BaSrCd4P4 (space group C2/m) was studied in PBE0, where its computed largest spacing between adjacent energy levels near the Fermi level equals 2.087 eV and its computed occupied-unoccupied gap equals 2.087 eV.